First-principles data

Task: estimate the MS2 result for InSnSb in F-43m, cubic.
Answer: ΔHf 0.16 eV/atom